DFT results

Formula; Symmetry; Case; Functional; Theoretical band gap [eV]
PdTl₂F₆(101̄1) surface; P3̄m1, #164; thickness t = 10.4 Å; HISS; 4.26
TiCoNi2Si2; P21/m; (100) surface, 11.4 Å film; HISS; 0.00
AgF₂H; R3̄m, #166; -; HSE06@PBE; 3.58
MnCu₃Al₄(110) surface; P4/mmm, #123; thickness t = 4.1 Å; HSE06; 0.00
alpha-AgVO₃; C2/c, #15; -; HISS; 3.66
Ag₉Cu(101) surface; P4/m, #83; thickness t = 10.1 Å; HSE06; 0.00
MgIn₂; P6̄2m, #189; -; OFR2; 0.00
TbNi₂Ge₂; I4/mmm, #139; -; rev-vdW-DF2+U+SOC; 0.00
MgCd2HgTe4; -; (11-20) film, about 9 Å thick; HSEsol; 2.05
Hf₂ZrNi(110) surface; P4/mmm, #123; thickness t = 6.7 Å; WC; 0.00
LiTaRuSi(110) surface; F4̄3m, #216; thickness t = 10.6 Å; PBEsol; 0.00
HfTi₂AlN; Cmcm, #63; -; SG4; 0.00
CoIn₅; I4/mcm, #140; -; HSE06; 0.00
Ni₄Au₂Sn₇; -; (001) thin film, about 8 Å thick, orientation given in the ordered crystal's axes, with silicon in place of the outermost tin; HSEsol; 0.00
BiSe₂; C2/m, #12; -; HSE06+D3; 1.34
TiNbAlN(112̄0) surface; P6̄m2, #187; thickness t = 4.5 Å; r2SCAN; 0.00